DFT results

Formula & Symmetry & System & Theory & Remark & Result \\
\hline
CI$_2$Se$_4$ & Pna2$_1$ & - & vdW-DF3-opt2 & doubtful: it relaxed to a cell whose proportions differ from the given one's by over 8% & V/N 29 Å³/atom \\
Sc$_2$Pd$_4$ZnIn & R-3m & -0.75% (11-20) biaxial strain & DFT-r2SCAN & - & out-of-plane strain normal to (11-20) 0.736 % \\